Computed values

Formula	Space group	System	Method	Remark	Result
Ba3(VO)2(PO4)4	#2	W atom occupying a vanadium lattice site (W_{V})	r2SCAN with HSE06 band edges	further charges may be stable	emission width at 300 K (hole capture at charge 0) 0.67 eV
Zn3BeSe4	P-43m	Zn on Se's site	r2SCAN with HSE06 band edges	-	emission width at 300 K (electron capture at charge +1) 0.48 eV
Ga7AlP8	#216	Cr atom occupying a Ga lattice site (CrGa), site 4a at 0 0 0	r2SCAN with HSE06 band edges	-	emission width at 300 K (hole capture at charge -1) 0.20 eV
HgBeTe2	#122	native Te interstitial (Te_{i})	r2SCAN+rVV10 with HSE06 band edges	-	emission width at 300 K (electron capture at charge +1) 0.27 eV
zinc monoxide	-	N atom occupying an O lattice site (NO)	r2SCAN with HSE06 band edges	-	emission width at 300 K (hole capture at charge -1) 0.38 eV
wurtzite GaAs	P63mc	Ga on As's site	r2SCAN with HSE06 band edges	-	emission width at 300 K (hole capture at charge -2) 0.21 eV
Mg2CdSeS2	#36	Mg-site vacancy (VMg)	r2SCAN+rVV10 with HSE06 band edges	further charges may be stable	emission width at 300 K (electron capture at charge -1) 0.41 eV
rutile TiO2	P42/mnm	F on O's site	DD-RSH-CAM	further charges may be stable	emission width at 300 K (hole capture at charge 0) 0.76 eV
β-trigermanium tetranitride	#176	N antisite on the Ge site (NGe)	r2SCAN with HSE06 band edges	-	emission width at 300 K (hole capture at charge -1) 0.56 eV
diberyllium carbide	#225	Al atom occupying a C lattice site (AlC)	r2SCAN with HSE06 band edges	further charges may be stable	emission width at 300 K (hole capture at charge -1) 0.48 eV
beta-trisilicon tetranitride	#176	Ga atom occupying a Si lattice site (GaSi)	hybrid DFT (HSE06)	further charges may be stable	emission width at 300 K (electron capture at charge 0) 0.67 eV
4H-carborundum	-	Ca atom occupying a Si lattice site (CaSi), site 2a at 0 0 0	DD-RSH-CAM	further charges may be stable	emission width at 300 K (hole capture at charge -2) 0.41 eV